Computed values

[r2SCAN+rVV10] initially bare anatase TiO2(101), after replacing 7.8 O per nm² by S, surface unit cell of 1.16 nm² (remark: from a provisional projection): ⟨ICOHP⟩ of S–Ti bonds, added S bound to 2 Ti = -4.22 eV, mean ICOBI per S–Ti bond, added S with 2 Ti neighbours = 1.01